Calculations on Pr2WC2 (praseodymium tungsten carbide) (space group P42/mnm) with DFT (r2SCAN) yield a mean Bader basin volume (Pr) of 21.2 Å³, a mean Bader basin volume (W) of 18.5 Å³ and a mean Bader basin volume (C) of 14.4 Å³. Calculations on the Mg-Au-Zn compound Mg8AuZn2 (space group C2/m) with DFT (r2SCAN) yield a mean Bader basin volume (Mg) of 8.4 Å³, a mean Bader basin volume (Au) of 53.5 Å³ and a mean Bader basin volume (Zn) of 48.2 Å³.